- Ta(Cu) Σ3 (111)/[1-10] symmetric tilt grain boundary, bcc Ta host with Cu at the boundary, areal solute density 1/0.76 nm⁻²: r2SCAN (remark: this method missed its lab check) solute segregation energy to the lowest-energy site from a substitutional site in bulk Ta (negative if bound) -1.36 eV